DFT results

| formula | symmetry | system | method | remark | result |
|---|---|---|---|---|---|
| Ga5P2As3 | Cm | neutral arsenic monovacancy (site 1 of 2), supercell of 30 atoms | revTPSS | doubtful: the moment doesn't fit the electron count, so bands are partly filled on this k-mesh | net spin moment of the cell 0.889 μB; largest spin moment on one atom 0.153 μB |
| Ga3P2As | Cmc2_1 | - | PBEsol | - | energy of formation -0.4 eV/atom |
| InGaSb2 | P3m1 | - | PBE | doubtful | elastic constant C44 18.30 GPa; Poisson's ratio (Hill average) 0.261; Vickers hardness (empirical estimate) 3.386 GPa; longitudinal speed of sound in a polycrystal 3.604 km/s; transverse speed of sound in a polycrystal 2.049 km/s; elastic Debye temperature 210.8 K |
| PrHg2(11-20) surface | P6/mmm | d_slab = 5.1 Å | PBE | not the ground state | surface energy 0.7 J/m2 |
| WMoTe4 | Pmma | freestanding sheet, number of layers: 2 | revTPSS | - | ionization energy 4.8 eV |
| NiCu2(0 1 0) surface | Immm | d_slab = 10.6 Å | PBEsol | - | work function 4.9 eV |
| Ca2FeO3Cl | P4/nmm | freestanding sheet, 1L | r2SCAN+rVV10 | - | work function 4.5 eV |
| VN | P6_3/mmc | manganese atom occupying a vanadium lattice site, on 1 of 18 sublattice sites | r2SCAN+rVV10 | doubtful: it includes the strain energy of another functional's geometry | substitution energy 1.9 eV |